Computed values

Compound	Space group	System	Method	Remark	Result
divanadium nitride (V2N)	P-31m	Li impurity, rich limits set by the pure elements or spontaneous vacancies, ignoring other compounds	PBEsol on r²SCAN geometries	not checked against measurements	activation energy for interstitial diffusion at equilibrium under V-rich conditions, referenced to the most stable site 3.55 eV; activation energy for interstitial diffusion at equilibrium under N-rich conditions, referenced to the most stable site 5.24 eV
zirconium disilicide (ZrSi2)	Cmcm	Be impurity, rich limits set by the pure elements or spontaneous vacancies, ignoring other compounds	optB86b-vdW on r²SCAN geometries	not checked against measurements	activation energy for interstitial diffusion at equilibrium under Zr-rich conditions, referenced to the most stable site 4.08 eV; activation energy for interstitial diffusion at equilibrium under Si-rich conditions, referenced to the most stable site 3.08 eV